| Crystal | Space group | Case | Method | Remark | Surface energy per unit area [J/m2] |
|---|---|---|---|---|---|
| Rh3Cu(10-10) slab | R-3m | 7.7 Å film | PBEsol | - | 2.6 |
| RhCoZnSn(1 1 0) slab | F-43m | 6.4 Å film | r2SCAN | doubtful: it includes the strain energy of another functional's geometry | 1.3 |
| CaPt2In(10-10) slab | P63/mmc | 7.9 Å film | r2SCAN | - | 1.3 |
| Sr2Pb(0 0 1) slab | Pnma | 5.0 Å film | r2SCAN | - | 0.5 |
| Cs2NaVO4(0 1 0) slab | P21/m | 6.1 Å film | HSE03+SOC | doubtful: it includes the strain energy of another functional's geometry | 0.2 |
| InAl3As3Sb(0 1 0) slab | Cm | 10.4 Å film | r2SCAN+D3(BJ) | doubtful: it includes the strain energy of another functional's geometry | 0.8 |
| MgCo5Ga4(1 1 0) slab | P4/mmm | 8.1 Å film | r2SCAN | doubtful | 1.5 |
| In2TiF6 | C2/m | (010) surface, 7.5 Å film | PBEsol | - | 0.1 |
| RuRh2Co(1 1 0) slab | P4/mmm | 3.7 Å film | r2SCAN | doubtful | 2.5 |
| Ti5In4Ga | P4/mmm | (101) surface, 11.6 Å film | HSE06 | doubtful: it includes the strain energy of another functional's geometry | 1.8 |
| Ti3Bi(1 0 1) slab | I4/mcm | 11.8 Å film | r2SCAN+D3(BJ)+SOC | doubtful: it includes the strain energy of another functional's geometry | 1.7 |
| PdAuSb2(10-10) slab | P-3m1 | 3.7 Å film | HSE06 | doubtful: it includes the strain energy of another functional's geometry | 0.4 |
| PuIr2Si2(1 0 0) slab | P4/nmm | 6.1 Å film | r2SCAN | not the ground state | 1.7 |
| CaAuBiSe3(0 1 0) slab | P21/m | 6.0 Å film | PBEsol | - | 0.5 |
| K2HgTe2(0 0 1) slab | C2/m | 8.4 Å film | PBEsol+D3 | doubtful: it includes the strain energy of another functional's geometry | 0.2 |
| HfIrGe(1 0 0) slab | Pnma | 9.7 Å film | PBEsol | - | 2.2 |
| calcium metagermanate perovskite(0 0 1) slab | Pnma | 5.3 Å film | SCAN+rVV10 | doubtful: it includes the strain energy of another functional's geometry | 1.3 |
| Pd7Cu4Ga(10-10) slab | P-3m1 | 7.3 Å film | r2SCAN | - | 1.6 |
| Cu8Ge(1 0 0) slab | I4/mmm | 11.4 Å film | vdW-DF3-opt1 | doubtful: it includes the strain energy of another functional's geometry | 1.7 |
| IrCo5(0 1 0) slab | Cm | 3.8 Å film | HSE06 | doubtful: it includes the strain energy of another functional's geometry | 1.9 |
| LaC8 | P6/mmm | (10-11) surface, 9.5 Å film | r2SCAN | - | 1.6 |
| MoPd3 | I4/mmm | (100) surface, 3.8 Å film | vdW-DF3-opt2 | - | 2.3 |
| Cd5S2Te3 | Imm2 | (100) surface, 6.6 Å film | HSE06 | - | 0.3 |
| PbVAsO6(11-20) slab | P312 | 7.5 Å film | r2SCAN | - | 0.5 |
| CoAg(11-20) slab | P3m1 | 6.7 Å film | r2SCAN | - | 1.2 |
| Zn2Sn2GeO8 | C2/m | (100) surface, 15.6 Å film | PBEsol | - | 0.3 |
| BaHOBr | Pnma | (010) surface, 8.6 Å film | SevenNet-l3i5 (machine-learned potential) | - | 0.2 |
| NiPt(11-20) slab | P3m1 | 4.0 Å film | r2SCAN | - | 2.2 |
| BaTlSb(10-10) slab | P63mc | 16.7 Å film | rMS-RPBEl | doubtful: it includes the strain energy of another functional's geometry | 0.5 |
| IrNi3(1 1 0) slab | P4/mmm | 9.2 Å film | PBEsol | - | 2.8 |
| CaCuPtGe2(1 0 0) slab | I-4m2 | 4.2 Å film | rev-vdW-DF2 | doubtful: it includes the strain energy of another functional's geometry | 1.0 |
| Pt8Ag | P-31m | (0001) surface, 13.6 Å film | MS1 | doubtful: it includes the strain energy of another functional's geometry | 1.7 |